DFT results

Cu4Zn2SiGeS8 (C2), +1% uniaxial strain along [010]; PBEsol; mh* (harmonic average over directions) 0.541 m₀; E(ε) − E(0) 0.336 meV per atom; uniaxial tensile stress (negative in compression) 0.625 GPa
BeZn₂Se₂Te (No. 156), +0.75% biaxial strain in the (10-10) plane; TM; mh* (harmonic average over directions) 0.332 m₀
LaTiNO₂ (No. 51); mBJ; mh* (harmonic average over directions) 0.637 m₀
tin monoxide (SnO) (No. 64), at 4 GPa; mBEEF; mh* (harmonic average over directions) 0.772 m₀